| Compound | System | Method | Effective coordination of La atoms | d_mean(La), bond length [angstrom] | Effective coordination of Hf atoms | d_mean(Hf), bond length [angstrom] | Effective coordination of O atoms | d_mean(O), bond length [angstrom] |
|---|---|---|---|---|---|---|---|---|
| polar orthorhombic (Pca21) HfO2 with La on 6.25% of the cation sites and compensating vacancies on 1.56% of the O sites | clamped to the polar phase's (001) plane at -2% biaxial strain, in its own lowest orientation, one quasi-random Hf30La2O63 cell | r²SCAN+rVV10 | 6.4 | 2.387 | 6.6 | 2.127 | 3.3 | 2.131 |